At the HSE03 level, ordered SnS0.25Se1.75 (Cm, No. 8) (remark: doubtful) shows an electron band mass of 0.33 m0. According to r²SCAN, HfAg7Au (Imm2) has an enthalpy of formation of 0.03 eV/atom. According to r²SCAN, Pt replacing Ir (PtIr) in Al3CoRhIr (P4mm, No. 99) (1 in 4) has a unit-cell parameter a of 2.944 Å, a lattice constant c of 8.845 Å, a mean dopant-site bond length (CN = 14) of 2.762 Å and a change in cell volume per atom of 0.721 %. At the r2SCAN+rVV10 level, a two-dimensional (2D) nanosheet of CrSeBr (P3m1, No. 156) (1 layer) shows a calculated band-gap energy of 1.90 eV. According to LDA, Bi3Ga2AlCs3H3 (R3, No. 146) has a G_H of 16.94 GPa, a Hill-averaged Young's modulus of 42.41 GPa, a highest Γ-point phonon frequency of the simulation cell of 1692 cm⁻¹, a polycrystalline Poisson's ratio ν (Hill average) of 0.252, a longitudinal wave velocity of the polycrystalline aggregate of 2.933 km/s and a polycrystalline transverse sound velocity of 1.689 km/s. According to r2SCAN+rVV10, Nb2Ta2CN (P3m1, No. 156) has a mean atomic volume of 13.6 Å³ per atom. According to BEEF-vdW, Y substituting for Ca in CaCu3O4 (Cmmm) (1 in 4) (remark: doubtful: the moment doesn't fit the electron count, so bands are partly filled on this k-mesh) has a net spin magnetic moment per cell of 3.464 μB and a maximum site-projected spin moment of 0.364 μB. At the HSE06 level, ordered GaP0.6Sb0.4 (Imm2, No. 44) shows a unit-cell parameter a of 4.051 Å, a b lattice parameter of 20.34 Å, a lattice constant c of 5.700 Å, a ρ of 4.845 g/cm³, a mean distance to the closest neighbouring atom of 2.415 Å and a shortest interatomic contact of 2.359 Å. According to HSEsol, the (010) surface of Ga5NPAs3 (Cm) (3.8 Å film) has a calculated band-gap energy of 2.75 eV. At the r²SCAN level, Se replacing Sb (SeSb) (next to 3 Al and 1 Ga) in Al4GaAs2Sb3 (R3m, No. 160) (1 in 12) shows a unit-cell parameter a of 4.216 Å, a lattice constant c of 51.60 Å, a mean dopant-site bond length (CN = 4) of 2.600 Å and a change in cell volume per atom of -0.575 %. According to HSE06, MnInF3(100) (Ama2, No. 40) (4.1 Å film) (remark: not the ground state) has a CBM depth below vacuum of 2.29 eV. At the v2-sregTM level, the (100) surface of Mg3Hf2TaN6 (C2/m) (19.9 Å film) shows a density of states within about 0.2 eV of the Fermi energy of 0.167 states/eV per atom. At the r2SCAN+SOC level, a neutral Ta vacancy in TaCuGe (Pnma) (24-atom cell, from the pure elements) (remark: doubtful: it includes the strain energy of another functional's geometry) shows an E_form of 1.62 eV. At the GGA-PBEsol level, NbTiCN (C2/m, No. 12) shows a bulk modulus B of 303 GPa. At the GGA-PBEsol level, InAg8(100) (I4/mmm, No. 139) (4.3 Å film) shows a calculated band-gap energy of 0.00 eV. At the TM level, As substituting for Te (site 3 of 5) in triclinic IrTe2 (P-1) (1 in 30) shows a density of states within about 0.4 eV of the Fermi energy of 0.438 states/eV per atom. At the BEEF-vdW level, La replacing Sr (LaSr) in Sn3GaAg4Sr2 (C222, No. 21) (1 in 6) shows an energy of substitution of -0.37 eV. At the r2SCAN+D3(BJ) level, the neutral Te vacancy (VTe) (site 1 of 4) in Sn4S3SeTe4 (P3m1, No. 156) (36-atom cell) (remark: doubtful: the cells may differ in a second way, such as a distortion that only some of them made, so their differences needn't come from the stated change) shows a mean outward relaxation of the nearest neighbours around the defect of 0.014 Å and a displacement d_max of the most displaced host atom of 2.613 Å. At the vdW-DF-cx level, La2SbSe(11-20) (R-3m, No. 166) (6.6 Å film) (remark: doubtful: it includes the strain energy of another functional's geometry) shows a γ_surf of 1.15 J m-2. At the r²SCAN level, a (11-20) slab of BiBaK (about 12 Å thick, with Rb for the outermost K) shows an ionization energy of 2.34 eV. At the r2SCAN+rVV10 level, the (11-20) surface of BaCaNi4Ge2 (P-6m2) (4.1 Å film) (remark: doubtful) shows a density of states within about 0.2 eV of the Fermi energy of 0.436 states/eV per atom. At the r2SCAN+SOC level, a neutral H interstitial in Y5SbBi4 (Immm) (30-atom cell) shows a density of states within about 0.4 eV of the Fermi energy of 0.178 states/eV per atom. According to MACE-MPA-0 (machine-learned potential), Ti2LaB2 (Fmmm, No. 69) has a mean atomic volume of 16.9 Å³ per atom. At the r²SCAN level, Zn replacing Ga (ZnGa) (site 2 of 3) in Ga6InP7 (P1, No. 1) (1 in 12) shows a unit-cell parameter a of 5.494 Å, a b lattice parameter of 6.757 Å, a lattice constant c of 8.716 Å, a mean dopant-site bond length (CN = 4) of 2.354 Å and a change in cell volume per atom of -0.267 %.